At the r2SCAN+rVV10 level, the reaction I(g) → I(surface) on aluminum (111) surface, bare before adsorption, with 10.9 × 10¹⁴ I atoms/cm² adsorbed (A = 0.83 nm² per surface cell) (remark: this method missed its lab check; a rebuilt layer, which a real surface needn't reach) shows an average reaction energy from zero to this coverage of -2.27 eV.
At the rev-vdW-DF2//r2SCAN+rVV10 level, the reaction O(surface) + Cl2(g) → 2 Cl(surface) + 1/2 O2(g) on (111) surface of cubic bixbyite Y$_2$O$_3$, initially clean, after substitution of 2 Cl for each of 1.5 O atoms per nm² (A = 1.94 nm² per surface cell) (remark: not checked against measurements) shows an average reaction energy from zero to this coverage of -2.73 eV.
According to r2SCAN+rVV10, the reaction HCl(g) → Cl(surface) + 1/2 H2(g) on NiAl (110) surface, bare before adsorption, with 1.1 × 10¹⁴ Cl atoms/cm² adsorbed (A = 0.92 nm² per surface cell) (remark: this method missed its lab check) has an average reaction energy from zero to this coverage of -1.14 eV.
According to HSE06//r2SCAN+rVV10, the reaction OH(surface) + 1/2 F2(g) → F(surface) + 1/2 O2(g) + 1/2 H2(g) on β-phase Si$_3$N$_4$(0001) with 6.0 nm⁻² OH and 6.0 nm⁻² NH, with 4.0 nm⁻² OH exchanged for F (A = 1.50 nm² per surface cell) (remark: not checked against measurements; the starting surface has a lower form) has an average reaction energy from zero to this coverage of -0.70 eV.
According to RPBE//r2SCAN+rVV10, the reaction H2O(g) → O(surface) + H2(g) on initially bare TiN(100), after adsorbing 8.4 O per nm² (0.71 nm² cell) (remark: not checked against measurements; a rebuilt layer, which a real surface needn't reach; the slab may be too thin) has an average reaction energy from zero to this coverage of -0.55 eV.
According to r2SCAN+rVV10, the reaction O(surface) + Cl2(g) → 2 Cl(surface) + 1/2 O2(g) on initially bare monoclinic ZrO$_2$ ($\bar{1}$11) surface after exchanging 0.8 O nm⁻² for 2 Cl apiece (A = 1.33 nm² per surface cell) (remark: not checked against measurements) has an average reaction energy from zero to this coverage of -1.88 eV.
At the RPBE//r2SCAN+rVV10 level, the reaction 1/2 F2(g) → F(surface) on InP (110) surface, bare before adsorption, with 20.4 × 10¹⁴ F atoms/cm² adsorbed (A = 1.47 nm² per surface cell) (remark: r2SCAN+rVV10 missed its lab check on metals; a rebuilt layer, which a real surface needn't reach) shows an average reaction energy from zero to this coverage of -3.01 eV and a mean reaction energy between 16.3 nm⁻² and this coverage of -2.91 eV.
According to r2SCAN+rVV10, the reaction F(g) → F(surface) on initially clean Si(100)-p(2×2) with buckled dimers after adsorption of 1.7 F atoms per nm² (A = 1.18 nm² per surface cell) (remark: this method missed its lab check on metals) has an average reaction energy from zero to this coverage of -5.72 eV.
At the RPBE//r2SCAN+rVV10 level, the reaction S(g) → S(surface) on copper (111) surface, bare before adsorption, with 6.1 × 10¹⁴ S atoms/cm² adsorbed (A = 0.66 nm² per surface cell) (remark: r2SCAN+rVV10 missed its lab check) shows an average reaction energy from zero to this coverage of -3.72 eV.
According to r2SCAN+rVV10, the reaction Br(g) → Br(surface) on initially bare Si0.5Ge0.5(100), with buckled dimers (p(2×2)), after adsorbing 9.8 Br per nm² (1.23 nm² cell) (remark: this method missed its lab check on metals; a rebuilt layer, which a real surface needn't reach; one random arrangement of the alloy) has an average reaction energy from zero to this coverage of -2.91 eV.
According to HSE06//r2SCAN+rVV10, the reaction OH(surface) + 1/2 F2(g) → F(surface) + 1/2 O2(g) + 1/2 H2(g) on AlN(10-10), with one OH on each top Al and one H on each top N, after replacing 4.3 OH per nm² by F (A = 0.93 nm² per surface cell) (remark: not checked against measurements; the starting surface has a lower form) has an average reaction energy from zero to this coverage of -0.77 eV.
At the r2SCAN+rVV10 level, the reaction HF(g) → HF(surface, split or whole) on rearranged form of amorphous SiO2 with F, after adsorbing 4.1 HF per nm² (1.45 nm² cell) (remark: not checked against measurements; a rebuilt layer, which a real surface needn't reach; one patch of a glass that a learned potential made) shows an average reaction energy from zero to this coverage of -0.75 eV and a mean reaction energy between 2.8 nm⁻² and this coverage of -0.66 eV.
According to RPBE//r2SCAN+rVV10, the reaction NH3(g) → N(surface) + 3/2 H2(g) on RuAl (110) surface, bare before adsorption, with 8.0 × 10¹⁴ N atoms/cm² adsorbed (A = 1.00 nm² per surface cell) (remark: r2SCAN+rVV10 missed its lab check; r2SCAN+rVV10's magnetism here may be an artefact; this coverage is unstable against its neighbours, or a lower structure was missed) has an average reaction energy from zero to this coverage of 0.91 eV.
At the r2SCAN+rVV10 level, the reaction O(surface) + Cl2(g) → 2 Cl(surface) + 1/2 O2(g) on (111) surface of cubic bixbyite In$_2$O$_3$, initially clean, after substitution of 2 Cl for each of 1.7 O atoms per nm² (A = 1.78 nm² per surface cell) (remark: not checked against measurements) shows an average reaction energy from zero to this coverage of -2.54 eV.
According to HSE06//r2SCAN+rVV10, the reaction OH(surface) + 1/2 Cl2(g) → Cl(surface) + 1/2 O2(g) + 1/2 H2(g) on wurtzite ZnO(0001) hydroxylated with 5.6 bridging OH per nm², after substitution of 1.8 OH per nm² by Cl (A = 1.08 nm² per surface cell) (remark: not checked against measurements; a rebuilt layer, which a real surface needn't reach; the polar slab has an unscreened field) has an average reaction energy from zero to this coverage of 0.46 eV.
According to rev-vdW-DF2//r2SCAN+rVV10, the reaction 1/2 S2(g) → S(surface) on molybdenum (100) surface, bare before adsorption, with 10.1 × 10¹⁴ S atoms/cm² adsorbed (A = 0.79 nm² per surface cell) (remark: r2SCAN+rVV10 missed its lab check; r2SCAN+rVV10's magnetism here may be an artefact) has an average reaction energy from zero to this coverage of -3.59 eV and a mean reaction energy between 7.6 nm⁻² and this coverage of -3.16 eV.